Q: What does r2SCAN meta-GGA give for a Ga atom (bonded to 4 O; 1.94 Å from the defect) at an O vacancy (charge +2; the missing O was bonded to 1 In, 1 Ga and 2 Zn; nearest metals Ga at 1.9 Å, In at 2.4 Å, Zn at 2.4 Å, Zn at 2.9 Å and Zn at 3.0 Å) in amorphous indium gallium zinc oxide with an atomic ratio of In:Ga:Zn = 3:1:2 (remark: such values missed their lab check; a learned potential made the glass; includes a lasting rearrangement of the glass)?
A: The ⁷¹Ga quadrupolar coupling constant C_Q is 26.8 MHz and the quadrupolar asymmetry parameter η$_Q$ is 0.12.

Q: What does LAK on r²SCAN geometries give for a Ga atom (bonded to 4 O; 3.89 Å from the defect) at an O vacancy (charge +2; the missing O was bonded to 2 Ga and 1 Zn; nearest metals Ga at 1.9 Å, Ga at 2.0 Å, Zn at 2.2 Å, Zn at 3.1 Å and Ga at 3.2 Å) in amorphous Ga-Zn oxide (Ga:Zn = 1:1) (remark: such values missed their lab check; a learned potential made the glass)?
A: The ⁷¹Ga quadrupolar coupling constant C_Q is 12.3 MHz.

Q: What does HSE06 on r²SCAN geometries give for a Ga atom (bonded to 4 O; 3.47 Å from the defect) at an O vacancy (charge 0; the missing O was bonded to 1 In, 1 Ga and 1 Zn; nearest metals Ga at 1.5 Å, Zn at 1.7 Å, In at 2.3 Å, Zn at 3.0 Å and Zn at 3.2 Å) in amorphous InGaZnO4 of low density (5.24 g/cm³) (remark: such values missed their lab check; a learned potential made the glass; the structure isn't a minimum in HSE06)?
A: The ⁷¹Ga quadrupolar coupling constant C_Q is 11.8 MHz.

Q: What does LAK on r²SCAN geometries give for a Ga atom (bonded to 5 O; 3.93 Å from the defect) at interstitial H (charge +1; as a hydroxyl; nearest metals Zn at 2.3 Å, Zn at 2.3 Å, In at 2.6 Å, Ga at 2.8 Å and In at 3.0 Å) in amorphous indium gallium zinc oxide with an atomic ratio of In:Ga:Zn = 2:1:1 (remark: such values missed their lab check; a learned potential made the glass)?
A: The ⁷¹Ga quadrupolar coupling constant C_Q is 12.1 MHz.

Task: estimate the HSE06 on r²SCAN geometries result for a Ga atom (bonded to 4 O; to 5 O without the defect; 3.85 Å from the defect) at an O vacancy (charge 0; the missing O was bonded to 3 Ga; nearest metals Ga at 1.5 Å, Ga at 1.6 Å, Ga at 2.5 Å, Ga at 3.3 Å and Ga at 3.3 Å) in amorphous Ga2O3 (remark: such values missed their lab check; a learned potential made the glass).
Answer: ⁷¹Ga quadrupolar coupling constant C_Q 23.3 MHz

Task: estimate the HSE06 on r²SCAN geometries result for a Ga atom (bonded to 4 O; 3.64 Å from the defect) at interstitial H (charge +1; as a hydroxyl; nearest metals Ga at 2.3 Å, Zn at 2.7 Å, In at 2.7 Å, Ga at 2.9 Å and In at 2.9 Å) in amorphous In-Ga-Zn oxide (In:Ga:Zn = 1:3:2) (remark: such values missed their lab check; a learned potential made the glass).
Answer: ⁷¹Ga quadrupolar coupling constant C_Q -14.2 MHz

Q: What does LAK on r²SCAN geometries give for a Ga atom (bonded to 4 O; 3.61 Å from the defect) at interstitial H (charge -1; as H on metal; nearest metals In at 1.8 Å, In at 2.1 Å, Ga at 3.3 Å, Zn at 3.4 Å and In at 3.6 Å) in amorphous indium gallium zinc oxide with an atomic ratio of In:Ga:Zn = 2:2:1 (remark: such values missed their lab check; a learned potential made the glass; usually not the lowest form at this charge; the sign means little, as η is near 1)?
A: The ⁷¹Ga quadrupolar coupling constant C_Q is 13.9 MHz.

Task: estimate the LAK on r²SCAN geometries result for a Ga atom (neighbours O at 1.84, 1.89, 1.95 and 1.97 Å; H at 1.64 Å; nearest metal Ga at 2.94 Å; 1.64 Å from the defect) at interstitial H (charge -1; as H on metal; nearest metals Ga at 1.6 Å, In at 1.8 Å, Ga at 3.3 Å, In at 3.3 Å and In at 3.5 Å) in amorphous ternary oxide containing indium and gallium in a mole ratio of 1 to 1 (remark: such values missed their lab check; a learned potential made the glass; usually not the lowest form at this charge; includes a lasting rearrangement of the glass).
Answer: ⁷¹Ga quadrupolar coupling constant C_Q 24.0 MHz and quadrupolar asymmetry parameter η$_Q$ 0.36

Task: estimate the LAK on r²SCAN geometries result for a Ga atom (bonded to 5 O at 1.86 to 2.01 Å) in amorphous ternary oxide containing gallium and zinc in a mole ratio of 2 to 1 (quenched sample no. 1, free of defects) (remark: such values missed their lab check; a learned potential made the glass; the sign means little, as η is near 1).
Answer: ⁷¹Ga quadrupolar coupling constant C_Q -14.2 MHz

Q: What does HSE06 on r²SCAN geometries give for a Ga atom (bonded to 4 O; 3.83 Å from the defect) at an O vacancy (charge +2; the missing O was bonded to 2 In and 1 Ga; nearest metals Ga at 2.0 Å, In at 2.0 Å, In at 2.9 Å, In at 3.4 Å and Ga at 3.5 Å) in amorphous indium gallium zinc oxide with an atomic ratio of In:Ga:Zn = 1:2:1 (remark: such values missed their lab check; a learned potential made the glass; includes a lasting rearrangement of the glass)?
A: The ⁷¹Ga quadrupolar coupling constant C_Q is -13.1 MHz.

Task: estimate the LAK on r²SCAN geometries result for a Ga atom (bonded to 5 O; 2.47 Å from the defect) at interstitial H (charge -1; as H on metal; nearest metals Ga at 1.7 Å, In at 2.3 Å, Ga at 2.5 Å, In at 2.8 Å and In at 3.1 Å) in amorphous ternary oxide containing indium and gallium in a mole ratio of 1 to 5 (remark: such values missed their lab check; a learned potential made the glass; usually not the lowest form at this charge).
Answer: ⁷¹Ga quadrupolar coupling constant C_Q -13.7 MHz

Task: estimate the LAK on r²SCAN geometries result for a Ga atom (bonded to 6 O at 1.90 to 2.12 Å) in amorphous In-Ga-Zn oxide (In:Ga:Zn = 2:3:1) (defect-free, quenched sample 2) (remark: such values missed their lab check; a learned potential made the glass).
Answer: ⁷¹Ga quadrupolar coupling constant C_Q 10.5 MHz

Q: What does LAK on r²SCAN geometries give for a Ga atom (bonded to 4 O; 3.51 Å from the defect) at interstitial H (charge -1; as H on metal; nearest metals Zn at 1.7 Å, Ga at 1.7 Å, Zn at 2.8 Å, Zn at 2.9 Å and Ga at 3.1 Å) in amorphous In-Ga-Zn oxide (In:Ga:Zn = 5:1:3) (remark: such values missed their lab check; a learned potential made the glass; usually not the lowest form at this charge; includes a lasting rearrangement of the glass)?
A: The ⁷¹Ga quadrupolar coupling constant C_Q is -11.6 MHz.

Q: What does LAK on r²SCAN geometries give for a Ga atom (bonded to 4 O and 1 H; to 4 O without the defect; 2.10 Å from the defect) at interstitial H (charge -1; as H on metal; nearest metals Ga at 1.6 Å, Ga at 2.1 Å, Ga at 3.0 Å, Ga at 3.1 Å and Zn at 3.3 Å) in amorphous Ga-Zn oxide (Ga:Zn = 5:1) (remark: such values missed their lab check; a learned potential made the glass; usually not the lowest form at this charge; includes a lasting rearrangement of the glass; the sign means little, as η is near 1)?
A: The ⁷¹Ga quadrupolar coupling constant C_Q is -17.9 MHz.

Q: What does r²SCAN with semicore states give for a Ga atom (bonded to 4 O at 1.79 to 1.93 Å) in amorphous In-Ga oxide (In:Ga = 1:2) (defect-free, quenched sample 2) (remark: such values missed their lab check; a learned potential made the glass)?
A: The ⁷¹Ga quadrupolar coupling constant C_Q is 25.9 MHz.

Task: estimate the HSE06 on r²SCAN geometries result for a Ga atom (bonded to 4 O; 2.87 Å from the defect) at an O vacancy holding one H (charge -1; as H on metal; the missing O was bonded to 1 In, 1 Ga and 2 Zn; nearest metals Zn at 1.9 Å, Zn at 1.9 Å, In at 2.5 Å, Ga at 2.9 Å and In at 3.4 Å) in amorphous indium gallium zinc oxide with an atomic ratio of In:Ga:Zn = 1:1:2 (remark: such values missed their lab check; a learned potential made the glass; it may ionize in a larger cell; metals trap two of the electrons, and in HSE06 such forms are almost never as stable as charge +1; includes a lasting rearrangement of the glass).
Answer: ⁷¹Ga quadrupolar coupling constant C_Q 33.8 MHz

Q: What does r2SCAN meta-GGA give for a Ga atom (neighbours O at 1.83, 1.88 and 1.88 Å; H at 1.59 Å; nearest metal Zn at 3.05 Å; 1.59 Å from the defect) at an O vacancy holding one H (charge +1; as H on metal; the missing O was bonded to 2 Ga and 2 Zn; nearest metals Ga at 1.8 Å, Ga at 2.3 Å, Zn at 2.3 Å, Zn at 2.5 Å and Zn at 3.2 Å) in amorphous indium gallium zinc oxide with an atomic ratio of In:Ga:Zn = 1:3:6 (remark: such values missed their lab check; a learned potential made the glass)?
A: The ⁷¹Ga quadrupolar coupling constant C_Q is -11.8 MHz and the quadrupolar asymmetry parameter η$_Q$ is 0.69.